According to r2SCAN+U, FeTcF7 [Cm] has a calculated band gap of 1.86 eV.